DFT results

formula  system  functional  remark  EB(Hf 4f7/2) (adsorbate-free surface E_vac = 0, calibrated to one experimental line) [eV]
(-111)-oriented monoclinic HfO₂ after surface hydroxylation (2.3 × 10¹⁴ terminal and 2.3 × 10¹⁴ bridging OH groups/cm²)  surface Hf atom (bonded to 6 O, and to Cl of the adsorbate; 1.6 Å below the adsorbate-free surface's top heavy atom; one of 2 alike) beside the adsorbed product of the step O-H* + Si(nPr)Cl3 → O-Si(nPr)Cl2* + HCl, θ = 0.76 nm⁻²  r²SCAN ΔSCF on r²SCAN+rVV10 geometries  its lab check passed, but had no case like this; its calibration, in a metal, may not carry over; the product may have lower forms; less sure for a transition metal in a compound  21.55